Simulation summary

formula	space group	theory	average volume per atom [A^3/atom]
Rh5Zn	C2/m, monoclinic	r2SCAN	13.7